First-principles data

1. (101) surface of α-cristobalite SiO2 with 4.9 chlorine atoms per square nanometer, etch step (*O)3SiCl + HF(g) + HF(g) → (*O)2SiClF + *OH + HF(g) (HF breaking the Si-O back bond, with a second HF as the proton's relay), cell area 1.63 nm²: transition-state theory on rev-vdW-DF2//r2SCAN+rVV10 (remark: r2SCAN+rVV10 missed its lab check on barriers; the products lie above the transition state) log10 of the rate constant in s⁻¹ for passage from the adsorbed state through the TS at 25 °C -6.0, log10 of the rate constant in s⁻¹ for passage from the adsorbed state through the TS at 250 °C 1.5, log10 of the rate constant in s⁻¹ for passage from the adsorbed state through the TS at 600 °C 5.5